formula & system & method & remark & singlet–triplet electronic energy gap (ET − ES) [eV] \\
\hline
gaseous AuBr3 & name: gold tribromide & PBE0-D3(BJ)//ωB97X-D3(BJ) & - & 0.44 \\
gaseous TeOCl⁻ & singlet, anion of: chlorooxotellurium & r²SCAN-D4//ωB97X-D3(BJ) & a ground state's spin is unsure & -0.05 \\